Simulation summary

- Cs2PdCl6 (cesium hexachloropalladate) (space group Fm-3m, no. 225): r²SCAN+rVV10 effective mass of electrons 0.92 m_0
- C6H5IN2O2 (space group P-1, no. 2): r²SCAN+rVV10 effective mass of electrons 4.10 m_0